Calculated properties

CsK3ZnBi2 (P63/mmc) by r²SCAN+rVV10 => 6s orbital population per Bi atom (occupied states) 1.8, centroid of the occupied Bi 6s PDOS (E_VBM = 0) -9.70 eV, 6p orbital population per Bi atom (occupied states) 4.6, centroid of the occupied Bi 6p PDOS (E_VBM = 0) -0.79 eV
Y3Mg3IrCuAg (P-6) by r²SCAN => 4d orbital population per Y atom (occupied states) 2.3, barycentre of the filled part of the Y 4d band referenced to the Fermi energy -1.97 eV, 5d orbital population per Ir atom (occupied states) 8.2, barycentre of the filled part of the Ir 5d band referenced to the Fermi energy -2.62 eV, 3d orbital population per Cu atom (occupied states) 9.8, barycentre of the filled part of the Cu 3d band referenced to the Fermi energy -3.19 eV
AmP3O9 (C2221) by r²SCAN => 6d orbital population per Am atom (occupied states) 1.1, centroid of the occupied Am 6d PDOS (E_VBM = 0) -5.42 eV, 5f orbital population per Am atom (occupied states) 6.1, centroid of the occupied Am 5f PDOS (E_VBM = 0) -0.45 eV, 3p orbital population per P atom (occupied states) 1.0, centroid of the occupied P 3p PDOS (E_VBM = 0) -7.13 eV
C₂₃H₁₆O (P1̄) by r²SCAN+rVV10 => 2p orbital population per C atom (occupied states) 2.8, centroid of the occupied C 2p PDOS (E_VBM = 0) -4.77 eV, 1s orbital population per H atom (occupied states) 0.7, centroid of the occupied H 1s PDOS (E_VBM = 0) -5.81 eV, 2p orbital population per O atom (occupied states) 4.6, centroid of the occupied O 2p PDOS (E_VBM = 0) -3.68 eV